DFT results

According to r2SCAN+D3(BJ)-ATM, Ag substituting for Pd (13-fold site) in Pd3Ge (space group I4/mcm) (1 in 24) has a density of states within about 0.4 eV of the Fermi level of 0.282 states/eV per atom.
According to r²SCAN, rhombohedral CsF12RbTc2 (space group R-3m) has an energy of mixing from CsTcF6 and RbTcF6 in the R-3m structure of 1.506 meV/atom.
At the r²SCAN level, silver replacing platinum (next to 2 Al, 4 Pt, 4 Sc and 1 Si) in orthorhombic AlPt4Sc2Si (space group Amm2) (1 out of 24) shows a substitution energy of 1.7 eV.
At the r2SCAN+rVV10+SOC level, indium replacing gallium in cubic CGa2V3 (space group P4132) (1 out of 8) shows a computed gap between filled and empty levels of 0.000 eV.
At the r²SCAN level, tetragonal CGe2(100) (space group I-4m2) (d_slab = 7.0 Å) shows a computed band gap of 0.0 eV.
According to HSE06+D3, ZrCl2I2 (space group C2/c) has a volume of 37 Å³/atom.
At the r²SCAN level, indium replacing germanium in monoclinic GeLa2NiO6 (space group C2/m) (1 out of 4) (remark: not the ground state) shows a lattice constant a of 9.620 Å, a lattice constant b of 5.486 Å, a lattice constant c of 5.581 Å, a mean distance from the doped site to its 6 nearest neighbours of 2.095 Å and a change in volume per atom of 2.247 %.
At the PET-OMat-S (machine-learned potential) level, a neutral Au vacancy in V6IrAu (space group Pm-3) (32-atom cell, from the pure elements) shows a formation energy of 3.1 eV.
At the PBEsol level, Mn substituting for Cu in quadruple perovskite SrFe4Cu3O12 (space group Im-3) (1 in 6) (remark: doubtful) shows a substitution energy of -2.2 eV.
According to HSE12s, gold replacing palladium in monoclinic Fe3MnNiPd (space group Pm) (1 out of 6) (remark: doubtful: a reported test of magnetic order or of stability may not show what is said of it) has a net spin moment of the cell of 91.12 μB and a largest spin moment on one atom of 4.170 μB.
At the OFR2 level, Ta substituting for Fe in bcc Fe (space group Im-3m) (3.12% Ta) shows a density of states within about 0.4 eV of the Fermi level of 0.817 states/eV per atom, a spin polarisation near the Fermi level of 30.70 %, a net spin moment of the cell of 66.13 μB and a largest spin moment on one atom of 2.358 μB.
According to r²SCAN, rhombohedral Co2FeNi(11-20) (space group R3m) (d_slab = 4.9 Å) has a surface energy of 2.5 J/m2.
According to r²SCAN, iodine replacing bromine in tetragonal Cs2AgBiBr6 (cesium silver bismuth bromide) (space group I4/mmm) (1 out of 18) has a computed widest gap near the Fermi level of 1.509 eV and a computed gap between filled and empty levels of 1.509 eV. Measurements on undoped Cs2AgBiBr6 (double perovskite, Fm-3m) find a band gap of 1.95 eV.
At the PBEsol level, tetragonal Al4RuSc5 (space group P4/mmm) shows an elastic constant C33 of 104.3 GPa, an elastic constant C44 of 88.80 GPa, a Poisson's ratio (Hill average) of 0.263, a longitudinal speed of sound in a polycrystal of 6.446 km/s, a transverse speed of sound in a polycrystal of 3.654 km/s and an elastic Debye temperature of 460.6 K.
At the HSE06@PBE level, monoclinic CLaO(010) (space group C2/m) (d_slab = 7.9 Å) shows an ionization potential of 5.4 eV.
According to N12-SX, a (10-10) film of MgCd2S3 (about 10 Å thick ({211} on the underlying cubic axes), with Hg for the outermost Cd) has an electron affinity of 4.6 eV.
At the r2SCAN+rVV10 level, tetragonal AsHf4Ir (space group P4/mcc) shows a formation energy of -0.8 eV/atom.
At the BLYP level, In2Al2P3As (space group Fmm2) shows a computed widest gap near the Fermi level of 1.368 eV and a computed gap between filled and empty levels of 1.368 eV.
According to HSE12, orthorhombic CoTi(001) (space group Cmcm) (d_slab = 4.0 Å) (remark: doubtful: it includes the strain energy of another functional's geometry) has a surface energy of 2.5 J/m2.
At the HSE06 level, tetragonal Ga2IrLaPd(100) (space group P4/nmm) (d_slab = 4.3 Å) (remark: doubtful) shows a density of states within about 0.2 eV of the Fermi level of 0.386 states/eV per atom.
At the r2SCAN+rVV10 level, lead replacing aluminum (site 6 of 6) in monoclinic Al6As2P3Sb (space group Pm) (1 out of 12) (remark: doubtful) shows a net spin moment of the cell of 0.334 μB and a largest spin moment on one atom of 0.040 μB.
According to SG4, monoclinic Al2InN3 (space group Cc) has a computed band gap of 2.0 eV.
At the MS-B86bl level, Br substituting for Se (site 3 of 3) in Cd4Se3Te (space group R3m) (1 in 12) shows a computed gap between filled and empty levels of 0.000 eV.
According to TM, bromine replacing sulfur (site 3 of 5) in trigonal S5Se5Sn3Zr2 (space group P3m1) (1 out of 15) (remark: doubtful: it includes the strain energy of another functional's geometry) has a substitution energy of 0.0 eV.